| formula | space group | method | elastic stiffness constant C24 [GPa] | elastic stiffness constant C25 [GPa] | elastic stiffness constant C26 [GPa] | elastic stiffness constant C34 [GPa] | elastic stiffness constant C35 [GPa] | elastic stiffness constant C36 [GPa] |
|---|---|---|---|---|---|---|---|---|
| triclinic C13H15N3O2 | #2 | r²SCAN+rVV10 | -2.3 | -2.1 | -0.6 | -11.5 | -9.3 | 2.6 |